Simulation summary

Within DFT-PBEsol, RbScMnCl6 (space group P312, no. 149) (remark: without LO-TO splitting) is found to have a highest zone-center phonon frequency of 314 cm-1.
Within r²SCANh, ordered Mg0.5Hg0.5PbP2 (space group I-4, no. 82) is found to have a calculated band gap of 0.3 eV.
Within rMS-RPBEl, LaCr2Si2C (space group P4/mmm) (+1% uniaxial strain along [001]) is found to have a volume of 15 Å³/atom.
Within DFT-HSE06, LiBa2NS (space group P4/mmm) (remark: doubtful) is found to have a calculated smallest direct gap of 0.791 eV.
Within PET-OMAD-S (machine-learned potential), ordered Cd0.75Zn0.25S0.25Te0.75 (space group R3m, no. 160) is found to have a bulk modulus of 45 GPa.
Within TM, Mn2GeSe4 (space group Cmmm, no. 65) (lattice parameters set to Mn2SnSe4 values) is found to have a density of states within about 0.2 eV of the Fermi level of 0.281 states/eV per atom and a largest spin moment on one atom of 4.208 μB.
Ca3SrNb2O9 (space group P-3m1, no. 164) was studied in DFT-HSE06, where its formation energy equals -2.9 eV/atom.
V5Pd (space group Cmmm, no. 65) was studied in r²SCAN+SOC, where its volume equals 13 Å³/atom.
PdNi4 (space group I4/m, no. 87) was studied in AM05, where its net magnetic moment equals 0.6 μB/atom.
Cu2ZrSeS2 (space group Cm) was studied in PET-OMAD-S+D3(BJ) (machine-learned potential), where its formation energy equals -0.9 eV/atom.
Within DFT-HSE06, Cu3Ge (space group I4/mmm, no. 139) is found to have a calculated band gap of 0.0 eV.
Cu3AuZn4 (space group P4/mmm, no. 123) was studied in HISS+SOC, where its density of states within about 0.2 eV of the Fermi level equals 0.203 states/eV per atom.
Ba2Ag2S2Se (space group C2/m, no. 12) was studied in DFT (LDA), where its hole mass (harmonic mean over directions) equals 0.675 m_e.
SrRh2Sb2 (space group P3221, no. 154) was studied in PET-MAD-S 1.6 (machine-learned potential) (remark: without LO-TO splitting), where its highest zone-center phonon frequency equals 266 cm-1.
MgAu3In2 (space group P-3m1) was studied in DFT-PBEsol (remark: doubtful: it relaxed to a cell whose proportions differ from the given one's by over 8%), where its formation energy equals -0.3 eV/atom.
Within DFT-PBEsol, ScAgNiSn (space group F-43m) is found to have a formation energy of -0.4 eV/atom.